La2MgZrO6 in C2/m; r²SCAN (remark: the crystal is unstable); energy given off in reacting with ice 1.06 eV per molecule
La₃MnAsO₃Te in P4/nmm, no. 129; r²SCAN; largest atomic moment 3.91 μB; magnetisation 0.00 T; lead of parallel spins over the best other order -477 meV per magnetic atom
Mg₄NiO₅ in I4/m, no. 87; r²SCAN+U; bulk modulus 174 GPa
Cs2InGaBr6 in Fm-3m; r²SCAN with spin-orbit coupling; spin splitting at the valence edge in r2SCAN 0.000 meV; Rashba coefficient of the valence edge in r2SCAN 0.00 eV Å; spin splitting at the conduction edge in r2SCAN 0.000 meV; Rashba coefficient of the conduction edge in r2SCAN 0.00 eV Å; valley splitting of the valence edge in r2SCAN 0.000 meV